mTASK predicts that Mg2SrI6 [C2/m] has an electron effective mass of 0.77 mₑ. r2SCAN predicts that a sheet of Sn4SSe7 (remark: doubtful) has an ionization energy of 6.34 eV. SCAN+rVV10 gives MgSc3Pd2 [P4/mmm] an electronic density of states near the Fermi level (within about 0.2 eV) of 0.665 states/eV per atom. PET-OMat-S (machine-learned potential) predicts that the Co3Mn3Si2 (11-20) surface [R3m] (d_slab = 5.9 Å) has an E_surf of 2.18 J m-2. LDA predicts that In replacing Zn in Zn3BaP3 [Pm-3n] (sublattice concentration 1/12) has an electronic density of states near the Fermi level (within about 0.4 eV) of 0.147 states/eV per atom. HSEsol predicts that Y3ZrO [Pm-3m] has an electronic density of states near the Fermi level (within about 0.4 eV) of 1.038 states/eV per atom. PBEsol+D3(BJ) predicts that a neutral missing Cd atom (next to 4 Te) in Zn3Cd4Se2Te5 [R3m] (42-atom supercell, elemental reference states) (remark: doubtful: it includes the strain energy of another functional's geometry) has a formation energy of 1.97 eV. EAM (force field) predicts that Cu5Au3 [Cmmm] has a V/N of 13.9 Å³/atom. HSE06 gives In substituting for Pb in SrPb2Te3 [C2/m] (1 in 10) a theoretical largest eigenvalue gap in the neighborhood of the Fermi level of 0.924 eV and a theoretical energy gap between occupied and unoccupied states of 0.000 eV. SevenNet-l3i5 (machine-learned potential) gives Pd10Mn [C2/m] a wavenumber of the lowest-lying optical phonon at the Brillouin zone centre (negative if imaginary) of 90.22 cm^-1. PBEsol predicts that a neutral missing Te atom (site 1 of 2) in SnY4PTe2 [P2/m] (32-atom simulation cell) has an electronic density of states near the Fermi level (within about 0.4 eV) of 0.422 states/eV per atom. LDA gives the BiIn2Te (001) surface [Cmcm] (d_slab = 15.3 Å) a theoretical band-gap energy of 0.00 eV. PBEsol predicts that the (10-10) surface of YTaN2 [R-3m] (3.7 Å film) has an E_surf of 2.32 J m-2. r2SCAN predicts that Al2FeVMn4 [P4/mmm] (remark: doubtful: the cell and its end members may not have kept one structure) has a mixing enthalpy with respect to Fm-3m Mn2FeAl and Fm-3m Mn2VAl of -12.19 meV/atom. PBEsol gives the Co2Fe8Si (100) surface [C2/m] (d_slab = 20.6 Å) a net magnetization of 1.94 μB per atom. HSE06 predicts that a neutral In-on-Ni antisite defect in In2NiPt3La2 [P3m1] (32-atom supercell, elemental reference states) (remark: doubtful: it includes the strain energy of another functional's geometry) has a formation energy of -0.09 eV.